DFT results

[r2SCAN meta-GGA] BaTa5O8 [#83]: N(E) within ~0.4 eV of EF = 0.146 states/eV per atom
[HSE06 hybrid DFT] Cs2TeCl4Br2 [#139], (100) surface plane, 7.5 Å film: specific surface energy = 0.1 J m⁻²